Computed values

At the G0W0 with the Bethe-Salpeter equation (from r2SCAN) level, TlBaF5 (Pnma) shows a calculated E_g^opt (G0W0+BSE) of 4.90 eV, a G0W0-BSE energy of the first direct exciton of 4.90 eV and a calculated exciton binding energy included in the optical gap of 0.92 eV.